Simulation summary

At the r²SCAN+rVV10 level, an individual tungsten atom adsorbed on the (0001) surface of titanium under an equibiaxial compressive strain of 3% (remark: not checked against measurements; functionals disagree on its spin; the clean slab's structure differs between functionals) shows a hopping diffusion barrier in the easiest direction of 0.022 eV.
At the r²SCAN+rVV10 level, a single Ti adatom on bare CoSi2(111), ending in a Si-Co-Si trilayer (remark: this method missed its lab check on barriers) shows a hopping diffusion barrier in the easiest direction of 1.730 eV.
According to PBEsol, a single Ni adatom on monolayer h-BN under 3% of biaxial tension (remark: the same calculation in r2SCAN+rVV10 missed its lab check on barriers) has a hopping diffusion barrier in the easiest direction of 0.301 eV.
At the PBEsol level, a lone Ag adatom on a coherently strained 2 ML Ag overlayer on Ru(0001) (remark: not checked against measurements; the adatom is metastable, as it's lower once it enters or rearranges the surface; it may sink or react before it hops; the added element's arrangement is assumed) shows a hopping diffusion barrier in the easiest direction of 0.010 eV.
At the PBEsol level, an individual copper atom adsorbed on the (111) surface of platinum under an equibiaxial compressive strain of 1.5% (remark: not checked against measurements) shows a hopping diffusion barrier in the easiest direction of 0.182 eV.
At the r²SCAN+rVV10 level, a lone Ag adatom on an octahedrally coordinated (1T) ZrS<sub>2</sub> monolayer (remark: this method missed its lab check on barriers; may depend on the cell and k-mesh) shows a hopping diffusion barrier in the easiest direction of 0.170 eV.
According to PBEsol, a single Re adatom on Si(111), with one F on each top Si atom (remark: the same calculation in r2SCAN+rVV10 missed its lab check on barriers; the adatom is metastable, as it's lower once it enters or rearranges the surface; it may sink or react before it hops; an idealized termination) has a hopping diffusion barrier in the easiest direction of 2.380 eV.
According to RPBE, a lone Na ad-atom on Al(100) (remark: the same calculation in r2SCAN+rVV10 missed its lab check on barriers) has a hopping diffusion barrier in the easiest direction of 0.134 eV.
According to rev-vdW-DF2, a single B adatom on bare tetragonal W2N(001), of the β-Mo2N type (remark: the same calculation in r2SCAN+rVV10 missed its lab check on barriers; the adatom is metastable, as it's lower once it enters or rearranges the surface; it may sink or react before it hops; the surface is metastable, as it has a lower form) has a hopping diffusion barrier in the easiest direction of 2.287 eV.
At the r²SCAN+rVV10 level, an individual manganese atom adsorbed on the (111) surface of nickel under an equibiaxial compressive strain of 1.5% (remark: not checked against measurements) shows a hopping diffusion barrier in the easiest direction of 0.067 eV.
At the PBEsol level, an isolated Ge adatom on the bare Si–O–Si-reconstructed α-quartz SiO<sub>2</sub>(0001) slab (remark: the same calculation in r2SCAN+rVV10 missed its lab check on barriers) shows a hopping diffusion barrier in the easiest direction of 0.194 eV and a hopping diffusion barrier in the second easiest direction of 0.203 eV.
According to RPBE, a single Na adatom on Mo(100) (remark: the same calculation in r2SCAN+rVV10 missed its lab check on barriers) has a hopping diffusion barrier in the easiest direction of 0.111 eV.
According to PBEsol, an isolated Nb adatom on single-layer MoTe<sub>2</sub> (remark: the same calculation in r2SCAN+rVV10 missed its lab check on barriers; a closer site of lower spin may have been missed; the adatom is metastable, as it's lower once it enters or rearranges the surface) has a hopping diffusion barrier in the easiest direction of 0.650 eV.
According to RPBE, a single O adatom on Au(100) (remark: the same calculation in r2SCAN+rVV10 missed its lab check on barriers) has a hopping diffusion barrier in the easiest direction of 0.065 eV.
According to rev-vdW-DF2, Mn/c-TaN(100) (single adatom, clean distorted surface) (remark: the same calculation in r2SCAN+rVV10 missed its lab check on barriers; a soft, vacancy-free slab, unlike the real crystal) has a hopping diffusion barrier in the easiest direction of 0.396 eV and a hopping diffusion barrier in the second easiest direction of 0.437 eV.
At the r²SCAN+rVV10 level, a lone Ir ad-atom on Nb(100) (remark: this method missed its lab check on barriers) shows a hopping diffusion barrier in the easiest direction of 2.143 eV and a barrier for exchange with a surface atom of 1.464 eV.
According to PBEsol, a lone cobalt atom on copper (111) carrying 25% of a monolayer of chlorine (remark: not checked against measurements; the added element's arrangement is assumed) has a hopping diffusion barrier in the easiest direction of 0.222 eV.
According to rev-vdW-DF2, a single Zr atom adsorbed on clean TiC(100) (remark: the same calculation in r2SCAN+rVV10 missed its lab check on barriers) has a hopping diffusion barrier in the easiest direction of 0.534 eV.